{"formula": "Ag10InSn", "sg": "C2/m", "case": "under biaxial strain of +3% in the (001) plane", "xc": "r²SCAN", "a [Å]": 8.749, "b lattice parameter [Å]": 8.734, "cell parameter along the c axis [Å]": 6.154, "ρ [g/cm3]": 9.921, "nearest-neighbor distance averaged over all atoms [Å]": 2.883, "min. Sn–1NN distance [Å]": 2.923}